DFT results

Crystal & Space group & System & Theory & Result \\
\hline
monoclinic BaSiS$_{3}$ & C2/m & constrained to the BaSiSe$_{3}$ lattice & HSE06 & calculated smallest valence-to-conduction band gap at the same k-point 4.166 eV; hole effective mass (harmonic mean over directions) 1.784 mₑ \\
orthorhombic carbon ditelluride & Pbcn & biaxially strained by +2.4% in the (001) plane, cell otherwise fixed & TASK & calculated smallest valence-to-conduction band gap at the same k-point 1.818 eV \\
rhombohedral Cu$_{3}$TaS$_{3}$Te & R3m & under uniaxial strain of -1% in the [1$\bar{1}$00] direction & B3LYP & calculated smallest valence-to-conduction band gap at the same k-point 3.511 eV \\
trigonal Cd$_{5}$SnS$_{5}$Te & P3m1 & constrained to the Pb$_{5}$SnS$_{5}$Te lattice & HSE12s & calculated smallest valence-to-conduction band gap at the same k-point 1.535 eV \\